Simulation summary

When Na at the Ca position next to H in an interstitial position in cubic calcium fluoride (CaF2) (No. 225) (charge 0, C2v symmetry, local vibrational mode: the 3rd highest of 4, a bend or wag of H across its bonds to F and F) is calculated with HSE06 at r2SCAN's lattice, the harmonic vibrational frequency is 1134 cm⁻¹.

We ran r2SCAN ΔSCF on Zn at the In position next to Zn at the In position in bixbyite In2O3 (No. 206) (charge 0, on the In site with 6 O at 2.13 to 2.23 Å, atom: O with 1 O at 1.52 Å, 1 Zn at 2.06 Å and 2 In at 2.43 to 2.45 Å, 2.1 Å from the defect) (remark: such values missed their lab check; less sure, as charge may have moved towards the hole) and found that its O 1s core-level shift relative to the perfect crystal is 2.02 eV and its final-state contribution to the O 1s core-level shift relative to the perfect crystal is 0.09 eV.

When the recoil ejection of F from the surface of fluorinated monoclinic HfO2(-111), with 18.3 F per nm² (kick 25° from the outward normal at a random open azimuth to the F atom, which has 1 F-Hf bond to the surface and is outermost, 1.31 nm² cell at 0 K) is calculated with r2SCAN molecular dynamics (remark: not checked against measurements), the threshold recoil energy is 7.94 eV and the threshold recoil energy divided by the unrelaxed removal energy is 1.11.

We ran ωB97M-V//r2SCAN+rVV10 on the reaction Hf(Me2amd)2* + 2 F* → Hf vacancy + HfF2(Me2amd)2(g) (Me2amd = N,N'-dimethylacetamidinate) at a top Hf atom (originally bonded to 6 F) on HfF4(-111) (1.78 nm² cell) (remark: not checked against measurements) and found that its desorption energy (E_des) of the etch product is 4.22 eV.

We ran r2SCAN + T-matrix and Boltzmann transport on Pt at the Al position in corundum (Al2O3) (BTE-RTA, T = 300 K, off-centre Pt with q = -3, n_def = 1 × 10^20 cm^-3, phonon–electron scattering omitted) (remark: this method missed its lab check on dopants that give free carriers; the defect's scattering is probably a little low; may not be converged in the phonon mesh) and found that its frequency below which phonons contribute 50% of κL is 5.3 THz and its MFP at the 50% point of the phonon thermal conductivity accumulation function is 21 nm.

When initially bare Rh(111), after adsorbing 16.1 N per nm² (0.75 nm² cell) is calculated with r2SCAN+rVV10 (remark: a rebuilt layer, which a real surface needn't reach; r2SCAN+rVV10's magnetism here may be an artefact; this method missed its lab check on level shifts), the φ is 5.71 eV and the work function change relative to the unmodified surface is 0.47 eV.

We ran r2SCAN+rVV10 on a single Mn adatom on Ir(111) under 1.5% of biaxial tension and found that its d(ad–Ir), shortest, most stable site is 2.52 Å, its Δz from the clean surface's topmost atom, at the most stable binding site is 1.93 Å, its Bader charge in the ground-state adsorption site is 0.82 e, its magnitude of the adatom's Hirshfeld magnetic moment (spin only) at the lowest-energy site is 4.42 Bohr magnetons and its energy cost of moving from the fcc to the hcp hollow is -0.077 eV.

We ran HSE06 on a near-interface Si dangling-bond defect backed by one Si and two O in SiO2 on Si(001) (model 2) (0.9 Å into the amorphous SiO2 from interface 1, total charge +1, reaction: Si-H → bare Si + H on a nearby anion) (remark: one path at one site in one model; this method missed its lab check) and found that its saddle-point energy vs. neutral passivated site plus a hole at EV of Si is 2.48 eV and its product-state energy relative to the isolated neutral passivated site and a hole at the top of the Si valence band is 2.30 eV.